Simulation summary

crystal; case; functional; remark; result
beta-Si3N4; Y replacing Si (YSi); HSE06; this charge state isn't settled; "nearest-neighbor Y-N distance (charge state -3) 2.10 Å; Δr(Y) from the lattice site, q = -3 0.27 Å"
one He atom on free-standing monolayer 1H-MoTe2 with one Te vacancy in the upper face; -; r2SCAN+rVV10; -; vibrational zero-point correction to the saddle-point energy for permeation, measured from the free gas 0.079 eV
amorphous indium-gallium oxide (1:5 In:Ga); "O atom (bonded to 3 Ga; 3.15 Å from the defect) at interstitial H (charge +1; as a hydroxyl; nearest metals Ga at 2.4 Å, In at 2.6 Å, Ga at 2.7 Å, Ga at 2.9 Å and Ga at 3.0 Å)"; r2SCAN; "not checked against measurements; a learned potential made the glass; without the cell's charged background, about 0.2 eV higher per unit of positive charge; with the core hole its sign may differ"; "O 1s binding energy shift without final-state effects, relative to the O average in the defect-free film 0.41 eV; defect-induced initial-state shift in the O 1s binding energy of the same atom 0.00 eV"
bond-breaking step that turns adsorbed CHN(CH)CHCHN into adsorbed CHN(C)CHCHN plus hydrogen adatom on Co/Si-terminated CoSi2(110); -; harmonic transition-state theory on RPBE//rev-vdW-DF2; the surface itself rearranges; log10 of the backward rate constant in site⁻¹ s⁻¹ at 300 °C and unit coverages 9.8
amorphous In-Zn oxide (In:Zn = 1:5); "Zn atom (neighbours O at 1.94, 1.95 and 1.95 Å; H at 1.65 Å; nearest metal Zn at 2.85 Å; 1.65 Å from the defect) at an O vacancy holding two H (charge 0; as two H on metals; the missing O was bonded to 2 In and 2 Zn; nearest metals Zn at 2.1 Å, Zn at 2.1 Å, In at 2.2 Å, In at 2.8 Å and Zn at 3.2 Å)"; LAK on r2SCAN geometries; "such values missed their lab check; a learned potential made the glass; the sign means little, as η is near 1"; "C_Q(⁶⁷Zn) -12.9 MHz; EFG asymmetry parameter η 0.87"
clean a-InGaZnO4 slab; reaction WF6 → WF5* + F* (dissociative adsorption), periodic cell with a 1.16 nm² cross section; r2SCAN+rVV10; "one patch of a glass that a learned potential made; other bonds change too"; "TS bond length of the new W-O bond 1.78 Å; TS bond length of the new F-Zn bond 2.03 Å; TS bond length of the scissile W-F bond 2.90 Å"
the reaction AlH3(N(CH3)3)* → AlH3* + N(CH3)3* on Al/Rh-terminated RhAl(110) precovered with 3.0 PF3 per nm²; 1.01 nm² cell; rev-vdW-DF2; "this method missed its lab check on clean surfaces' barriers; no saddle, and the path may rise further"; "activation energy along the proposed path, from the adsorbed reactant 1.29 eV; barrier along the proposed path, relative to the gas-phase reactant -1.74 eV"
TiN(111) with a complete NH monolayer at the would-be N positions; "O atom (bonded to Ti of the surface; accepting an H bond from N) of reacted O3 (split into HO2 (with H from the slab, on Ti) and O (on Ti)), adsorption density 1.08 nm⁻²"; r2SCAN ΔSCF on r2SCAN+rVV10 geometries; "not checked against measurements; an idealized termination; other products may be lower"; "O 1s XPS BE shift (ref. O bonded to O in O3 gas, adsorbate-free surface WF added) -10.61 eV; oxygen 1s binding energy shift excluding final-state relaxation (measured from O bonded to one neighbouring O in O3 vapour, aligned to the vacuum level by adding the adsorbate-free work function) -6.86 eV; O 1s binding-energy shift due to final-state effects (relative to O bonded to O in O3 gas, with the adsorbate-free surface's work function added) -3.75 eV"
reaction Si3H8* → SiH3SiHSiH3* + H* on Si-terminated PtSi(011) (axes b < a < c) precovered with 4.4 PF3 per nm²; simulation cell of 1.58 nm² in the surface plane; RPBE//rev-vdW-DF2; "the layer has a lower arrangement that the search missed; the search may have missed a lower arrangement of the layer; the reactant is unbound in this method, so this means little"; activation energy from the adsorbed reactant 0.84 eV
aqueous cleavage of the Si-Ge bond of Si(OH)-Ge at a corner of a ten-atom cage cut from silicon and capped with H, as on a (111) face, with Si elsewhere (a cluster model of SiGe) by HF2⁻; 3 additional explicit water molecules, 1 M etchant, associative mechanism; ωB97M-V/SMD//B3LYP-D4; this method missed its lab check; "Eel(reactant complex) − Eel(separated reactants) -46.6 kJ/mol; electronic energy of transition state 1 (silicon–fluorine bond formation) referenced to the infinitely separated reactants -21.0 kJ/mol; electronic energy of the first intermediate (adduct) relative to the separated reactants -37.8 kJ/mol; electronic energy of IM2 (bond cleaved, new group attached to the centre) with respect to the isolated reactants -30.3 kJ/mol; electronic energy ΔE of the third TS (transfer of H) measured from the isolated reactants -7.4 kJ/mol; electronic energy of the post-reactive complex measured from the reactants at infinite separation -97.6 kJ/mol"
amorphous In-Ga-Zn oxide (In:Ga:Zn = 2:1:3); "O atom (neighbours In at 2.16 Å (which has 6 O), In at 2.17 Å (6 O), In at 2.19 Å (5 O), In at 2.20 Å (5 O); 2.98 Å from the defect) at an O vacancy (charge +2; the missing O was bonded to 2 In and 2 Zn; nearest metals In at 2.3 Å, In at 2.6 Å, Zn at 2.7 Å, Zn at 3.0 Å and Zn at 3.1 Å)"; HSE06 ΔSCF on r2SCAN geometries; "not checked against measurements; a learned potential made the glass; without the cell's charged background, about 0.2 eV higher per unit of positive charge"; O 1s chemical shift in binding energy, referenced to the average of all O sites in the defect-free film 0.56 eV
reaction Ti(N(CH3)2)2Cl2* → Ti(N(CH3)2)2Cl* + Cl* on Al-terminated Al3Ti(110) precovered with 17.1 H per nm²; simulation cell of 1.4 nm² in the surface plane; harmonic transition-state theory on rev-vdW-DF2; "this method missed its lab check on clean surfaces' barriers; the barrier may be far too high, as the path may not begin at the reactant's lowest pose; the layer rearranges into a higher form than its reference, and a lower one may exist; the search may have missed a lower arrangement of the layer; any barrier to entering the layer is left out; may be too fast, as any rise to the separated fragments isn't counted"; log10 of the reactive uptake coefficient at 300 °C, excluding site blocking by the layer -0.2
TS1 for H3O⁺ acid hydrolysis of the Si-O bond in Si(OH)3-OSiH3, a SiO2 cluster model, in water; "4 further explicit waters, etchant at 1 mol/L, associative path; at this point: Si-O forms"; ωB97M-V/SMD//B3LYP-D4; -; "Wiberg bond index of the Si–O bond to the leaving group 0.66; intrinsic atomic orbital partial charge on the central silicon atom 1.91 e; IAO partial charge of the leaving oxygen atom -1.03 e; Wiberg bond index of the forming Si–O bond 0.20"
H/Ge(110) at a coverage of one H on every top-layer Ge atom; "etch step (*Ge)(*GeH)GeF2 + HF(g) → (*GeH)GeF3 + *GeH (HF breaking the Ge-Ge back bond; once the site has reacted with 1 HF), periodic slab with a lateral area of 1.36 nm²"; r2SCAN+rVV10; -; "change in outward dipole moment per cell from the initial surface to the transition state -0.14 e Å; Hirshfeld charge on the reacting F atom at the transition state -0.10 e; Hirshfeld charge on the reacting H atom at the transition state 0.07 e; shift in the cell's outward dipole moment in the adsorbed-product state, referenced to the surface before the step -0.37 e Å"
rock-salt MgO; Hf replacing Mg (HfMg), charge 0, spin 1, about C2h symmetry, nucleus: Hf with 6 O at 2.19 to 2.22 Å, part of the defect and with the most spin; PBEsol on HSE06 geometries; "another electronic state than HSE06's; not a gapped ground state in this method"; spin density integrated over the atom's Voronoi cell 0.848 electrons
amorphous indium-gallium oxide (1:1 In:Ga); "O atom (neighbours Ga at 1.82 Å (which has 4 O), Ga at 2.08 Å (4 O), In at 2.15 Å (6 O), In at 2.27 Å (6 O); 2.36 Å from the defect) at an O vacancy (charge 0; the missing O was bonded to 1 In and 2 Ga; nearest metals In at 1.5 Å, Ga at 1.8 Å, Ga at 2.5 Å, Ga at 3.0 Å and Ga at 3.6 Å), 1 eV line broadening, absolute energy scale set by the measured peak of ZnO"; r2SCAN with a full core hole; "such values missed their lab check; a learned potential made the glass"; "oxygen K-edge photoabsorption onset (defined by σ reaching 0.25 Mb) 532.02 eV; O K-edge absorption centroid position in the 528–548 eV window 538.74 eV; position of the 1st of 3 absorption peaks at the O K edge 533.9 eV; absorption peak position E_peak at the O K edge (peak 2 of 3) 540.2 eV; O K-edge XANES peak position (peak 3 of 3) 546.6 eV"